DFT results

compound & space group & functional & site moments (U) [μB] & site moments (V) [μB] \\
\hline
monoclinic V2UNa2O6 & C2/m, #12 & r2SCAN+U & 1.09 & 1.83 \\